Calculated properties

Within scalar-relativistic r2SCAN, a single gas-phase pair of neutral Sb and Tl atoms (lowest electronic state found) is found to have an energy spacing of the two most stable electronic configurations identified at an interatomic distance of 0.4 Å of 0.90 eV, an energy spacing of the two most stable electronic configurations identified at an interatomic distance of 0.45 Å of 0.04 eV, an energy spacing of the two most stable electronic configurations identified at an interatomic distance of 0.5 Å of 0.16 eV, an energy spacing of the two most stable electronic configurations identified at an interatomic distance of 0.7 Å of 0.50 eV, an energy spacing of the two most stable electronic configurations identified at an interatomic distance of 0.8 Å of 0.20 eV and an energy spacing of the two most stable electronic configurations identified at an interatomic distance of 0.9 Å of 0.71 eV.
Within LAK on r2SCAN geometries, an O atom (bonded to 2 In and 1 Ga; to 3 In and 1 Ga without the defect; 3.80 Å from the defect) at interstitial H (charge -1; as a hydroxyl; nearest metals Ga at 2.5 Å, Ga at 2.5 Å, Ga at 2.5 Å, In at 2.5 Å and Ga at 3.1 Å) in amorphous In-Ga-O with In:Ga = 1:1 (remark: such values missed their lab check; a learned potential made the glass; metals trap two of the electrons, and in HSE06 such forms are almost never as stable as charge +1; includes a lasting rearrangement of the glass) is found to have a ¹⁷O quadrupole coupling constant (C_Q) of 3.42 MHz.